DFT results

We ran LDA on Br4Cd3Cl2 (P-1) ((100) biaxial strain, ε∥ = -3.6%, ε⊥ = 0) (remark: doubtful) and found that its directionally averaged hole effective mass (harmonic mean) is 0.911 m₀. We ran PBE on GeO4Ti (P-421m) ((001) biaxial strain, ε = -0.8%) and found that its directionally averaged hole effective mass (harmonic mean) is 1.681 m₀, its E_strain is 1.527 meV per atom and its mean in-plane stress (negative in compression) is -2.668 GPa. When GaN3ScY (Pm) (at the lattice parameters of YScAlN3) is calculated with r2SCAN, the directionally averaged hole effective mass (harmonic mean) is 0.598 m₀. When O6Sb2W (Aea2) ((010) biaxial strain, ε = -2%) is calculated with PBEsol, the directionally averaged hole effective mass (harmonic mean) is 1.094 m₀, the E_strain is 4.527 meV per atom and the mean in-plane stress (negative in compression) is -2.678 GPa. We ran PBEsol on GeO4Si (Cmmm) and found that its directionally averaged hole effective mass (harmonic mean) is 1.254 m₀. We ran PBE on Al12As3BiP6Sb2 (P1) and found that its directionally averaged hole effective mass (harmonic mean) is 0.243 m₀. We ran PBE on spinel zinc gallate and found that its directionally averaged hole effective mass (harmonic mean) is 1.587 m₀. When Pb2BiTaO6 (R-3) is calculated with vdW-DF-cx, the directionally averaged hole effective mass (harmonic mean) is 1.596 m₀. When monoclinic hafnium oxide is calculated with optB88-vdW, the directionally averaged hole effective mass (harmonic mean) is 2.223 m₀. We ran r2SCAN on HfO8TiZr2 (P2) (remark: doubtful) and found that its directionally averaged hole effective mass (harmonic mean) is 3.003 m₀. When Hf2ZrGeO8 (P2/m) (-1.5% biaxial strain in the (001) plane, other dimensions held) is calculated with PBEsol, the directionally averaged hole effective mass (harmonic mean) is 1.888 m₀, the E_strain is 9.266 meV per atom and the mean in-plane stress (negative in compression) is -8.136 GPa. When AlGaSb2 (Pmn21) is calculated with LDA, the directionally averaged hole effective mass (harmonic mean) is 0.114 m₀.